Calculations on arsenic on the tellurium site next to arsenic on the tellurium site in cadmium telluride (CdTe) with HSE06 (remark: a lower state of As_Te–As_Te(-1) may be missing; a lower state of As_Te–As_Te(+1) may be missing) yield a transition level above valence band (+1/-1) of 0.54 eV and a transition level below conduction band (+1/-1) of 0.98 eV.

Calculations on an oxygen vacancy next to phosphorus on the silicon site in O4 Si1 Zr1 (I41/amd) with HSE06 yield a transition level above valence band (-1/-3) of 5.65 eV and a transition level below conduction band (-1/-3) of 0.80 eV.

With r2SCAN+rVV10 with HSE06 band edges, we obtain for a bismuth vacancy in strontium bismuth nitride (Sr3BiN) (Pm-3m) (in the growth environment that most promotes this defect) (remark: further charges may be stable) a formation energy with Fermi level at valence band top (charge +2) of -0.10 eV, a formation energy with Fermi level at valence band top (charge +1) of 0.07 eV and a formation energy with Fermi level at valence band top (charge 0) of 0.99 eV.

Calculations on potassium on the barium site in Ba2 O8 Si3 (P21/c) (Wyckoff position 4e (0.08, 0.23, 0.11), at the chemical potential limit most favorable to the defect) with r2SCAN with HSE06 band edges (remark: further charges may be stable) yield a formation energy with Fermi level at valence band top (charge 0) of 1.23 eV and a formation energy with Fermi level at valence band top (charge -1) of 3.04 eV.

With DD-RSH-CAM, we obtain for copper on the titanium site in tetragonal perovskite BaTiO3 (remark: further charges may be stable; By its imaginary polar vibration the perfect crystal would distort at 0 K, and these numbers are for the undistorted form) a transition level above valence band (-1/-2) of 1.07 eV, a transition level below conduction band (-1/-2) of 3.27 eV, a transition level above valence band (-2/-3) of 4.15 eV and a transition level below conduction band (-2/-3) of 0.19 eV.

With r2SCAN+U, we obtain for a (100)-oriented surface of magnesium chromium oxide (MgCr2O4) (Fd-3m) (outermost layer half a layer of Cr, subsurface 2 O) a filled surface states above valence top of 1.04 eV, an empty surface states below conduction bottom of 0.93 eV and a tensile surface stress averaged over directions of 1.6 N/m.

With HSE06, we obtain for the Ge4 S1 Te3(010) surface (P2/c) (outermost layer Te, subsurface Ge2S, from the bulk band edges) an ionization energy of 4.70 eV.

Calculations on the (210) surface of Pb3SnTe4 (Pm-3m) (ending in Pb2Te2 over PbSnTe2, from the bulk band edges) with r2SCAN+rVV10 yield an electron affinity of 3.72 eV.

Calculations on the (110) surface of Sc2Si9B36C (Cm) (ending in B over Sc, from the bulk band edges) with HSE06 yield an electron affinity of 3.74 eV.

With r2SCAN with HSE06 band edges, we obtain for Er on Ag's site in Ag2SiO3 (P212121) (site 4a at 0.1 0.13 0.62, in equilibrium with the phases into which the crystal would decompose) (remark: further charges may be stable) a formation energy with Fermi level at valence band top (charge +2) of 0.29 eV.

With r2SCAN on a learned potential's paths, we obtain for Ba migration by the interstitial mechanism in Ba6NiCu (P-31c) (path: the easiest that leads in all three directions) a migration barrier in all three directions of 0.11 eV.

With r²SCAN, we obtain for a (102)-oriented surface of barium strontium fluoride (Ba3SrF8) (I4/mmm) (outermost layer Ba3SrF8, subsurface Ba3SrF8) a filled surface states above valence top of 0.47 eV and a tensile surface stress averaged over directions of 0.3 N/m.